Simulation summary

## YTiRuAg (P4mm)
r²SCAN results
E_form: -0.35 eV/atom

## Ca₆HfSe₇S (I4mm)
MACE-MPA-0 (machine-learned potential) results
E_form: -1.92 eV/atom

## Co2Al2Ge (P-3m1)
HSE results
E_form: -0.20 eV/atom

## W₂P₃ (P6̄m2)
r²SCAN results
E_form: -0.41 eV/atom

## ordered Mg₀.₂Hg₀.₈Se₀.₈Te₀.₂ (I4̄m2)
MACE-MPA-0 (machine-learned potential) results
E_form: -0.40 eV/atom

## CaNiPdSi2 (I-4m2)
MS2 results
remark: doubtful: it includes the strain energy of another functional's geometry
E_form: -0.56 eV/atom

## ordered Cd₀.₇₅Zn₀.₂₅S₀.₅Te₀.₅ (R3m)
r²SCAN+rVV10 results
E_form: -0.66 eV/atom

## ordered In₁.₅Al₀.₅NAs (C2)
GGA-PBEsol results
E_form: -0.20 eV/atom

## K₂ThSnSe₂S₂ (P2/m)
rev-vdW-DF2 results
E_form: -1.41 eV/atom

## Li2CdIn (F-43m)
GGA-PBEsol results
E_form: -0.32 eV/atom

## ZrRhPdAg (Pmmm)
HSE results
E_form: -0.69 eV/atom

## Pb₃Ge₂Si (Imm2)
r²SCAN results
E_form: 0.22 eV/atom

## ordered HgS₀.₂Se₀.₂Te₀.₆ (R3m)
rev-vdW-DF2 results
E_form: -0.09 eV/atom

## Cd₅Al₃ (P4/mmm)
MS-B86bl results
E_form: 0.11 eV/atom

## SrPbTi₂O₆ (Pmm2)
LAK results
remark: doubtful: it includes the strain energy of another functional's geometry
E_form: -3.07 eV/atom

## Ga₂AlN₂As (Cm)
HSE results
E_form: -0.51 eV/atom